Calculated properties

vacancy-compensated Eu-doped HfO2 (monoclinic, P21/c) with 12.5% Eu on cation sites and 3.12% vacancies on O sites, stress-free, one quasi-random Hf28Eu4O62 cell / HSE06 hybrid DFT (remark: not checked against measurements; 4f levels left out) / calculated energy gap (counting any defect levels): 5.35 eV
β-Si3N4, interstitial Fe (Fe_i), charge +2, spin 2, about Ci symmetry, nucleus: Si with 4 N at 1.72 to 1.78 Å, 3.47 Å from the atom with the most spin, mean of 2 alike, the 3rd highest in isotropic coupling's size of 3 such / DD-PBE0 on HSE06 geometries / atomic spin population (Voronoi partitioning): 0.002 electrons
a (111) superlattice of perovskite SrTiO3 and CaHfO3, 3 and 1 cation planes in turn, stress-free, space group R3 / DD-PBE0 on r2SCAN+rVV10 geometries (remark: not checked against measurements) / calculated energy gap: 4.21 eV
a 3-atom Pt cluster on Ru(0001), with a quarter layer of O in hcp hollows (2×2), lowest heaped or upright form / r2SCAN+rVV10 (remark: the slab's magnetism may be an artefact) / shortest Pt-Pt internuclear distance in the cluster: 2.45 Å / nearest-neighbour distance to surface Ru: 2.44 Å / Bader net charge on the supported cluster (positive = electron-deficient): -0.50 e / cluster-projected net spin moment, Hirshfeld scheme: 0.0 μB / E_adh (vs. isolated cluster at its as-adsorbed geometry, positive if bound): 8.12 eV